Computed values

zinc-blende boron monophosphide (F-43m, #216), uniaxial strain ε = +0.5% along [111]
functional: DFT (LDA)
energy difference ΔE with respect to the unstrained lattice: 0.375 meV/atom
longitudinal stress in uniaxial tension (+) or compression (−): 2.117 GPa

SiC (carborundum) (P3m1, #156), +2% axial strain along [1-100] at fixed cross-section
functional: GFN1-xTB (tight binding)
energy difference ΔE with respect to the unstrained lattice: 5.479 meV/atom
longitudinal stress in uniaxial tension (+) or compression (−): 7.502 GPa

rutile germanium oxide (P4<sub>2</sub>/mnm, #136), +1% (001) biaxial strain
functional: rigid-ion Morse (force field)
energy difference ΔE with respect to the unstrained lattice: 2.836 meV/atom
average of the two in-plane principal stresses (tension taken as positive): 4.708 GPa

tetragonal diplatinum silicide, -1.5% (001) biaxial strain
functional: PET-MAD-S 1.6 (machine-learned potential)
remark: doubtful
energy difference ΔE with respect to the unstrained lattice: 0.697 meV/atom
average of the two in-plane principal stresses (tension taken as positive): -0.065 GPa